Computed values

* W2AlB4 (space group #71), rich: B: DFT-r2SCAN surface energy of the lowest termination of the easiest face at the B-rich limit 1.75 J/m², work function of the lowest termination of the easiest face at the B-rich limit 4.47 eV